[r²SCAN+rVV10] amorphous LaScO3 (remark: a learned potential made the glass): harmonic specific heat at 100 K = 0.191 J/(g K), harmonic specific heat at 150 K = 0.288 J/(g K), harmonic specific heat at 200 K = 0.357 J/(g K), harmonic specific heat at 250 K = 0.404 J/(g K), harmonic specific heat at 300 K = 0.437 J/(g K), harmonic specific heat at 400 K = 0.475 J/(g K)
[r²SCAN+rVV10] 61.1ZnO-20.8In₂O₃-18.1Ga₂O₃ glass (mol%) (remark: a learned potential made the glass): harmonic specific heat at 500 K = 0.507 J/(g K), harmonic specific heat at 600 K = 0.522 J/(g K)